| Crystal | Space group | Case | Method | Remark | Result |
|---|---|---|---|---|---|
| Ag$_{2}$Cu$_{7}$Al$_{3}$ | No. 44 | (010) slab, 16.6 Å film | DFT-PBEsol | - | DOS within ~0.2 eV of E$_{F}$ 0.283 states/eV per atom |
| HgGeSe | No. 156 | (11$\bar{2}$0) slab, 3.9 Å film | MS0 | - | ionisation energy 5.01 eV |
| WPt$_{6}$Cu | No. 123 | substitutional palladium impurity at the platinum site (next to 4 Cu and 8 Pt), 1 in 24 | vdW-DF3-opt2 | - | DOS within ~0.4 eV of E$_{F}$ 0.730 states/eV per atom |
| rock-salt PuTe | - | (110) slab, 6.5 Å film | DFT (LDA) | - | net spin moment 2.99 μ_B/atom |
| Pd$_{5}$AgSn$_{3}$ | No. 193 | - | hybrid DFT (HSE06) | - | DOS within ~0.4 eV of E$_{F}$ 0.265 states/eV per atom |
| Ca2RhZn3 | - | (10-10) film, about 9 Å thick (on the ordered crystal's own axes), with Sr for the outermost Ca | DFT-PBEsol | - | electron work function 2.31 eV |
| PtAg$_{3}$ | No. 221 | substitutional iron impurity at the silver site, 8.33% Fe | hybrid DFT (HSE06) | - | DOS within ~0.4 eV of E$_{F}$ 0.218 states/eV per atom; spin polarization near E$_{F}$ -5.17 %; total spin magnetic moment of the cell 3.805 Bohr magnetons; highest spin moment of any atom 3.610 Bohr magnetons |
| MoAl5 | R-3c | Au substituting for Mo, 1 in 8 | rev-vdW-DF2 | - | DOS within ~0.4 eV of E$_{F}$ 0.319 states/eV per atom |
| K₂SeSO₈ | P1, triclinic | - | DFT (r2SCAN) | - | V/N 16.0 Å^3/atom |
| Cs$_{2}$LiCrBr$_{6}$ | No. 164 | (10$\bar{1}$0) slab, 12.9 Å film | vdW-DF2 | - | ionisation energy 5.57 eV |
| Au$_{3}$In$_{4}$Sn$_{2}$ | No. 156 | substitutional magnesium impurity at the tin site (site 1 of 2), 1 in 8 | SG4 | doubtful | ΔE$_{sub}$ -0.61 eV |
| Hf$_{3}$In | No. 194 | - | DFT (r2SCAN) | - | E$_{form}$ -0.16 eV atom⁻¹ |
| FePt$_{2}$ | No. 141 | (001) slab, 11.5 Å film | HISS | doubtful | spin polarization near E$_{F}$ 0.30 % |
| CuAl$_{7}$ | No. 123 | substitutional silver impurity at the copper site, 1 in 8 | DFT (LDA) | doubtful: it includes the strain energy of another functional's geometry | ΔE$_{sub}$ 0.26 eV |
| ordered Cs$_{0.5}$Rb$_{1.5}$CdSn | No. 6 | neutral rubidium vacancy (site 1 of 3), 32-atom cell | vdW-DF-C09 | doubtful: the moment doesn't fit the electron count, so bands are partly filled on this k-mesh | total spin magnetic moment of the cell 0.679 Bohr magnetons; highest spin moment of any atom 0.234 Bohr magnetons |
| ZrBrCl | No. 11 | sheet, 1 layer | r²SCAN+D3(BJ)-ATM | - | ionisation energy 4.64 eV |